DFT results

C₃Mo₂Ti₂ (R3̄m) was studied in DFT-r2SCAN, where its bulk modulus equals 276 GPa.

Within r²SCAN, with independent particles, As₅HfTa₄ (I4₁md) is found to have a k (film, λ = 193 nm) of 2.67, a refractive index n of the film at 193 nm of 2.32 and a layer thickness d (OD = 3, λ = 193 nm) of 39 nm.

Within Boltzmann equation in r²SCAN+U, B₄NiO₇ (Cmcm) (temperature: 300) is found to have an average frequency-normalised phonon broadening at 300 K from r2SCAN+U Boltzmann transport calculations of 0.57 % and a coherence fraction κ_C/κ_L at 300 K (r2SCAN+U, BTE) of 1.51 %.

Within r²SCAN+rVV10 with the gap of HSE06, with independent particles, Ga₃Mo₄SSe₁₀ (P321) is found to have a maximum refractive index over all polarization directions at a wavelength of 1550 nm of 3.44.

Within r²SCAN+rVV10, Hg₄S₂SeTe (I4̄2m) (remark: only rough, in a semimetal) is found to have a ratio of the two largest principal plasma energies (smaller/larger) of 1.

AlGe₂O₆Tl (I4₁/a) was studied in DFT-r2SCAN, where its calculated density equals 4.83 g/cm^3, its E_hull (compound itself excluded from the hull) equals 9 meV/atom and its cohesion energy equals 5.10 eV per atom.

Bi2Nb3Te5 (I-43m) (temperature: 300) was studied in r²SCAN+rVV10, where its c-axis lattice thermal conductivity at 300 K from the Boltzmann transport equation with r2SCAN equals 7.04 W/mK.

Within Boltzmann equation in r²SCAN+U, MgV4O9 (P4/n) is found to have a coherence fraction κ_C/κ_L at 300 K (r2SCAN+U, BTE) of 37.65 % and a mean relative phonon linewidth at 300 K (r2SCAN+U) of 6.5 %.

Within DFT-HSE06, LiTaO2 (P63/mmc) is found to have a calculated minimum vertical gap between the valence and conduction bands of 2.71 eV.

Na₂P₃Pd₅ (C2/c) was studied in DFT-r2SCAN, where its calculated density equals 6.55 g/cm^3, its E_hull (compound itself excluded from the hull) equals 35 meV/atom, its cohesion energy equals 3.81 eV per atom and its DOS(E_F) equals 0.25 per eV per atom.

Within HSE06+D3, zinc fluoride (ZnF₂) (P3̄m1) is found to have a calculated minimum vertical gap between the valence and conduction bands of 6.63 eV, a calculated density of 4.67 g/cm^3 and an E_hull (compound itself excluded from the hull) of 103 meV/atom. Measurements on ZnF2 (P42/mnm) find a band gap of 7.0 eV. Measurements on ZnF2 (tetragonal, P42/mnm) find a density of 4.84 g/cm³.

Within DFT-PBEsol, AgBiLi₂Nd (P4/nmm) (compare: mixture) (remark: 4f levels left out) is found to have a GGA-PBEsol atomic volume of 21.33 Å³ per atom and an E_f (PBEsol) of -0.519 eV per atom.

Within Boltzmann equation in r²SCAN+U, K5Cu3O4 (P-1) (temperature: 300) is found to have a mean phonon thermal conductivity κ_ph at 300 K calculated using r2SCAN with a Hubbard U correction of 1.01 W/mK, a lowest directional κ_L at 300 K (r2SCAN+U, phonon BTE) of 0.68 W/mK, a r2SCAN+U Boltzmann-transport phonon thermal conductivity anisotropy factor (highest/lowest direction) at T = 300 K of 1.99, an average frequency-normalised phonon broadening at 300 K from r2SCAN+U Boltzmann transport calculations of 5.01 % and a coherence fraction κ_C/κ_L at 300 K (r2SCAN+U, BTE) of 30.65 %.

Within DFT-r2SCAN, AgAu₂CuSi₂Te₈Zn₂ (P4̄) is found to have an average volume per atom of 28.6 Å³ per atom.

AlNaSn₅ (Cmc2₁) was studied in DFT-HSE06, where its calculated band gap equals 0.00 eV.

Zr3TaO3NS4 (P21) was studied in DFT-r2SCAN, where its E_form equals -2.37 eV per atom.